Calculations on NbReCo2P2 (space group Pmn21) with PET-OMat-S (machine-learned potential) yield an energy of formation of -0.62 eV/atom.